Calculations on WMoN2 (Pmm2) with revPBE yield a density of states N(E) averaged over approximately E_F ± 0.4 eV of 0.536 states/eV per atom. With r2SCAN meta-GGA, we obtain for a neutral Ge interstitial in SnGe10Si (Pm) (24-atom cell) a density of states N(E) averaged over approximately E_F ± 0.4 eV of 0.160 states/eV per atom. Calculations on the v_Cd⁰ defect in half-Heusler CdCuSb (calculated in a cell of 24 atoms) with DFT (PBE) (remark: doubtful: the k-mesh, or the interpolation on it, may be too coarse) yield a density of states N(E) averaged over approximately E_F ± 0.4 eV of 0.330 states/eV per atom. Calculations on FeSb3 (Im-3, cubic) with r2SCAN meta-GGA yield a density of states N(E) averaged over approximately E_F ± 0.4 eV of 0.446 states/eV per atom, a spin polarization near E_F of -78.95 % and a max. atomic spin moment m_s of 1.278 Bohr magnetons. With DFT (PBEsol), we obtain for P substituting for B (site 3 of 3) in hP12-WB2 (P63/mmc) (1 in 32) a density of states N(E) averaged over approximately E_F ± 0.4 eV of 0.292 states/eV per atom. Calculations on Mo2WAl (Imm2, orthorhombic) with r2SCAN+rVV10 yield a density of states N(E) averaged over approximately E_F ± 0.4 eV of 0.650 states/eV per atom. Calculations on the C_i⁰ defect in delta-WN (P-6m2, hexagonal) (calculated in a cell of 36 atoms) with SCAN yield a density of states N(E) averaged over approximately E_F ± 0.4 eV of 0.437 states/eV per atom. With r2SCAN+rVV10, we obtain for Re2MoO9 (P-3m1, trigonal) a density of states N(E) averaged over approximately E_F ± 0.4 eV of 0.180 states/eV per atom.